Simulation summary

Formula & Symmetry & Theory & Average Bader volume of Mg [Å^3] & Average Bader volume of Hf [Å^3] & Average Bader volume of Pt [Å^3] \\
\hline
Hf1 Mg4 Pt5 & P4/mmm & DFT (r2SCAN) & 5.2 & 12.2 & 25.7 \\